DFT results

[r2SCAN+rVV10] orthorhombic Ba2NiAs3 [Fmmm]: mean Bader charge on barium atoms = 1.31 e, mean Bader charge on nickel atoms = -0.22 e, mean Bader charge on arsenic atoms = -0.80 e
[r2SCAN+rVV10] monoclinic C14H12BrNO2 [Pc]: mean Bader charge on carbon atoms = 0.17 e, mean Bader charge on hydrogen atoms = 0.12 e, mean Bader charge on oxygen atoms = -1.19 e, mean Bader charge on nitrogen atoms = -1.34 e, mean Bader charge on bromine atoms = -0.08 e
[r2SCAN meta-GGA] monoclinic MgIn4Ga [C2/m]: mean Bader charge on magnesium atoms = 1.44 e, mean Bader charge on indium atoms = -0.27 e, mean Bader charge on gallium atoms = -0.35 e
[r2SCAN meta-GGA] cubic Ni2Pt6B [Fm-3m]: mean Bader charge on nickel atoms = 0.59 e, mean Bader charge on platinum atoms = -0.30 e, mean Bader charge on boron atoms = 0.59 e
[r2SCAN meta-GGA] Ba4Mg(CN2)4F2 [P21/c]: mean Bader charge on barium atoms = 1.62 e, mean Bader charge on magnesium atoms = 1.77 e, mean Bader charge on carbon atoms = 1.64 e, mean Bader charge on nitrogen atoms = -1.64 e, mean Bader charge on fluorine atoms = -0.85 e
[r2SCAN meta-GGA] cubic TiRhZnAl [F-43m]: mean Bader charge on titanium atoms = 1.37 e, mean Bader charge on rhodium atoms = -2.38 e, mean Bader charge on zinc atoms = -0.50 e, mean Bader charge on aluminum atoms = 1.51 e
[r2SCAN+U] CoSc2IrO8 [Cmmm]: mean Bader charge on cobalt atoms = 1.75 e, mean Bader charge on scandium atoms = 2.13 e, mean Bader charge on iridium atoms = 2.46 e, mean Bader charge on oxygen atoms = -1.06 e
[r2SCAN meta-GGA] Cr2RuN [R3m]: mean Bader charge on chromium atoms = 1.07 e, mean Bader charge on ruthenium atoms = -0.61 e, mean Bader charge on nitrogen atoms = -1.53 e
[r2SCAN meta-GGA] Pa2F9 [I-43m]: mean Bader charge on protactinium atoms = 3.22 e, mean Bader charge on fluorine atoms = -0.72 e
[r2SCAN meta-GGA] hexagonal Y3RhIn3Ge2 [P-62m]: mean Bader charge on yttrium atoms = 1.61 e, mean Bader charge on rhodium atoms = -1.40 e, mean Bader charge on indium atoms = -0.08 e, mean Bader charge on germanium atoms = -1.60 e
[r2SCAN+rVV10] monoclinic AgGeTeS [Cm]: mean Bader charge on silver atoms = 0.40 e, mean Bader charge on germanium atoms = 0.62 e, mean Bader charge on tellurium atoms = -0.23 e, mean Bader charge on sulfur atoms = -0.79 e
[r2SCAN+rVV10] monoclinic CrTiSe4 [P2/m]: mean Bader charge on chromium atoms = 1.21 e, mean Bader charge on titanium atoms = 1.69 e, mean Bader charge on selenium atoms = -0.73 e